PBE0@PBE predicts that CsSrCl3 [P1] (on the lattice of CsSrBr3) has a computed band gap of 6.63 eV.